crystal	case	method	remark	result
splitting of Al(CH2CHCH2)(CH3)* into Al(CH2CHCH2)* + CH3* on the mixed aluminum/iridium-terminated IrAl(110) surface	-	rev-vdW-DF2	the saddle has no imaginary mode on a rigid slab	r(Al···C) of the scissile bond in the transition structure 3.49 angstrom; net charge on the adsorbate at the saddle point (Bader partitioning) 0.61 e; zero-point vibrational energy correction to the forward reaction barrier 0.01 eV
reaction Al(CH3CH(CH2)CH3)* → Al* + CH3CH(CH2)CH3* on Al/Sc-terminated Al3Sc(111)	-	rev-vdW-DF2	-	r(Al···C) of the scissile bond in the transition structure 3.03 angstrom; transition-state imaginary-mode wavenumber with immobile slab atoms, sign dropped 77 1/cm; net charge on the adsorbate at the saddle point (Bader partitioning) -0.38 e; zero-point vibrational energy correction to the forward reaction barrier -0.07 eV
reaction Al(hfac)(CH3)2* → Al(hfac)(CH3)* + CH3* on Ru(0001)	hfac: hexafluoroacetylacetonate	rev-vdW-DF2	-	r(Al···C) of the scissile bond in the transition structure 2.16 angstrom; transition-state imaginary-mode wavenumber with immobile slab atoms, sign dropped 138 1/cm; net charge on the adsorbate at the saddle point (Bader partitioning) -0.93 e; zero-point vibrational energy correction to the forward reaction barrier -0.02 eV
reaction Al(CH3CH(CH2)CH3)(acac)* → Al(acac)* + CH3CH(CH2)CH3* on Al-terminated θ-CuAl2(001)	acac: acetylacetonate	rev-vdW-DF2	-	r(Al···C) of the scissile bond in the transition structure 2.65 angstrom; transition-state imaginary-mode wavenumber with immobile slab atoms, sign dropped 78 1/cm; net charge on the adsorbate at the saddle point (Bader partitioning) -0.58 e; zero-point vibrational energy correction to the forward reaction barrier -0.04 eV
the reaction Al(C2H5)3Br* + TiBr3* → Al(C2H5)2Br* + Ti(C2H5)Br3* on Al-terminated γ-TiAl(110)	-	rev-vdW-DF2	-	r(Al···C) of the scissile bond in the transition structure 2.48 angstrom; d(C–Ti) at the transition state for the incipient bond 3.22 angstrom; transition-state imaginary-mode wavenumber with immobile slab atoms, sign dropped 50 1/cm; net charge on the adsorbate at the saddle point (Bader partitioning) -1.82 e; zero-point vibrational energy correction to the forward reaction barrier 0.03 eV
elementary step Al(CH3)Cl2* + * → AlCl2* + CH3* on Al-terminated Al3Ti(110)	-	rev-vdW-DF2	-	r(Al···C) of the scissile bond in the transition structure 2.65 angstrom; transition-state imaginary-mode wavenumber with immobile slab atoms, sign dropped 67 1/cm; net charge on the adsorbate at the saddle point (Bader partitioning) -1.33 e; zero-point vibrational energy correction to the forward reaction barrier -0.01 eV
splitting of AlH2(CH2CHCH2)* into AlH2* + CH2CHCH2* on the mixed aluminum/cobalt-terminated CoAl(110) surface	-	rev-vdW-DF2	-	r(Al···C) of the scissile bond in the transition structure 2.71 angstrom; transition-state imaginary-mode wavenumber with immobile slab atoms, sign dropped 144 1/cm; net charge on the adsorbate at the saddle point (Bader partitioning) -0.30 e; zero-point vibrational energy correction to the forward reaction barrier -0.02 eV
elementary step Al(C2H5)3I* + * → Al(C2H5)2I* + C2H5* on Al-terminated Al3Ta(110)	-	rev-vdW-DF2	the saddle is mainly another motion than the bond's breaking	r(Al···C) of the scissile bond in the transition structure 3.43 angstrom; transition-state imaginary-mode wavenumber with immobile slab atoms, sign dropped 19 1/cm; net charge on the adsorbate at the saddle point (Bader partitioning) -0.83 e; zero-point vibrational energy correction to the forward reaction barrier 0.00 eV
reaction Al(CH3CH(CH2)CH3)3* → Al(CH3CH(CH2)CH3)2* + CH3CH(CH2)CH3* on Al/Ni-terminated NiAl(110) precovered with 12.2 Al per nm²	1.64 nm² cell	rev-vdW-DF2	-	r(Al···C) of the scissile bond in the transition structure 2.70 angstrom; transition-state imaginary-mode wavenumber with immobile slab atoms, sign dropped 60 1/cm; net charge on the adsorbate at the saddle point (Bader partitioning) -0.54 e; zero-point vibrational energy correction to the forward reaction barrier -0.02 eV
surface reaction CpAl(N(CH3)2)2(ads) → Al(N(CH3)2)2(ads) + Cp(ads) on Al/Rh-terminated RhAl(110)	-	rev-vdW-DF2	an earlier saddle may be higher	r(Al···C) of the scissile bond in the transition structure 3.31 angstrom; transition-state imaginary-mode wavenumber with immobile slab atoms, sign dropped 99 1/cm; net charge on the adsorbate at the saddle point (Bader partitioning) -0.02 e; zero-point vibrational energy correction to the forward reaction barrier -0.06 eV
reaction AlH(acac)* → AlH* + acac* on Al-terminated RuAl(100)	acac: acetylacetonate	rev-vdW-DF2	an earlier saddle may be higher; the saddle is mainly another motion than the bond's breaking	r(Al···C) of the scissile bond in the transition structure 2.32 angstrom; transition-state imaginary-mode wavenumber with immobile slab atoms, sign dropped 46 1/cm; net charge on the adsorbate at the saddle point (Bader partitioning) -1.74 e; zero-point vibrational energy correction to the forward reaction barrier -0.05 eV
reaction Al(acac)(CH3)* → Al(acac)* + CH3* on Rh(111)	acac: acetylacetonate	rev-vdW-DF2	-	r(Al···C) of the scissile bond in the transition structure 2.92 angstrom; transition-state imaginary-mode wavenumber with immobile slab atoms, sign dropped 115 1/cm; net charge on the adsorbate at the saddle point (Bader partitioning) 0.62 e; zero-point vibrational energy correction to the forward reaction barrier -0.03 eV
reaction Al(iPr-amd)(CH3)2* → Al(iPr-amd)(CH3)* + CH3* on Cu(111)	iPr-amd: N,N'-diisopropylacetamidinate	rev-vdW-DF2	-	r(Al···C) of the scissile bond in the transition structure 2.43 angstrom; transition-state imaginary-mode wavenumber with immobile slab atoms, sign dropped 136 1/cm; net charge on the adsorbate at the saddle point (Bader partitioning) 0.23 e; zero-point vibrational energy correction to the forward reaction barrier 0.02 eV
scission of surface-bound Al(CH3)3Cl into surface-bound Al(CH3)2Cl and CH3 on Mo(111)	-	rev-vdW-DF2	-	r(Al···C) of the scissile bond in the transition structure 2.85 angstrom; transition-state imaginary-mode wavenumber with immobile slab atoms, sign dropped 84 1/cm; net charge on the adsorbate at the saddle point (Bader partitioning) -0.80 e; zero-point vibrational energy correction to the forward reaction barrier -0.01 eV